{"formula": "Co4Al3Si", "sg": "P4/mmm", "xc": "GGA-PBEsol", "lattice constant a [Å]": 2.795, "lattice constant c [Å]": 11.31, "density [g/cm³]": 6.481, "mean distance to the nearest neighbour [Å]": 2.405, "shortest distance from Si to its first shell of neighbours [Å]": 2.362, "longest distance from Si to its first shell of neighbours [Å]": 2.362}
{"formula": "Pr₂S₂Te", "sg": "#139", "xc": "LDA", "magnetic moment [μB per atom]": 0.8}
{"formula": "Fe2Ni9Sn", "sg": "P4/mmm", "xc": "rVV10", "formation energy [eV per atom]": -0.1}
{"formula": "TlCrIO₆", "sg": "#5", "case": "spins parallel", "xc": "r²SCAN", "largest spin moment on one atom [μB]": 2.036}